| crystal | symmetry | system | lab value | theory | result |
|---|---|---|---|---|---|
| WReS4 | P21/m | at 3 GPa | - | rev-vdW-DF2 | DOS within ~0.4 eV of EF 0.334 states/eV per atom |
| cubic BaHg | Pm-3m, No. 221 | - | a = 4.131 Å (B2) | PBE | lattice parameter a 4.211 Å; mass density 7.513 g/cc; average nearest-neighbor distance 3.647 Å; minimum first-shell distance around Hg 3.647 Å; maximum distance from Hg to its first-shell neighbors 3.647 Å |
| orthorhombic ordered NiGe0.5Si0.5 | Pmc2_1, No. 26 | in the unit cell of Pt2GeSi | - | PBE | average nearest-neighbor distance 2.422 Å; mean distance d_avg of the 10 nearest atoms from the Ni site 2.737 Å |
| 2H-silicon carbide | P6_3mc, No. 186 | -1.5% uniaxial strain parallel to [0001] | - | non-SCC DFTB (tight binding) | strain energy Es 3.997 meV/atom; uniaxial normal stress (compression negative) -8.323 GPa |